DFT results

C (Fd-3m); HSE06 (partly with r2SCAN force constants) + 3- and 4-phonon and isotope scattering (remark: not checked against measurements); mean phonon scattering rate at 300 K (4 THz): 3.8 ns⁻¹; mean phonon scattering rate at 300 K (6 THz): 7.0 ns⁻¹; mean phonon scattering rate at 300 K (8 THz): 11 ns⁻¹; mean phonon scattering rate at 300 K (12 THz): 17 ns⁻¹; mean phonon scattering rate at 300 K (16 THz): 19 ns⁻¹; mean phonon scattering rate at 300 K (24 THz): 38 ns⁻¹
α-Al2O3 (R-3c); PBEsol (partly with r2SCAN force constants) + 3- and 4-phonon and isotope scattering (remark: not checked against measurements); mean phonon scattering rate at 300 K (2 THz): 39 ns⁻¹; mean phonon scattering rate at 300 K (3 THz): 84 ns⁻¹; mean phonon scattering rate at 300 K (4 THz): 140 ns⁻¹; mean phonon scattering rate at 300 K (6 THz): 280 ns⁻¹; mean phonon scattering rate at 300 K (8 THz): 360 ns⁻¹; mean phonon scattering rate at 300 K (12 THz): 380 ns⁻¹
MgO; r2SCAN + 3- and 4-phonon and isotope scattering (remark: not checked against measurements); mean phonon scattering rate at 300 K (2 THz): 56 ns⁻¹; mean phonon scattering rate at 300 K (3 THz): 140 ns⁻¹; mean phonon scattering rate at 300 K (4 THz): 310 ns⁻¹; mean phonon scattering rate at 300 K (6 THz): 340 ns⁻¹; mean phonon scattering rate at 300 K (8 THz): 380 ns⁻¹; mean phonon scattering rate at 300 K (12 THz): 540 ns⁻¹
InN; PBEsol (partly with r2SCAN force constants) + 3- and 4-phonon and isotope scattering (remark: not checked against measurements; the host's gap nearly or wholly closes in this functional); mean phonon scattering rate at 300 K (0.5 THz): 1.7 ns⁻¹; mean phonon scattering rate at 300 K (1 THz): 3.0 ns⁻¹; mean phonon scattering rate at 300 K (1.5 THz): 5.5 ns⁻¹; mean phonon scattering rate at 300 K (2 THz): 11 ns⁻¹; mean phonon scattering rate at 300 K (3 THz): 37 ns⁻¹; mean phonon scattering rate at 300 K (4 THz): 23 ns⁻¹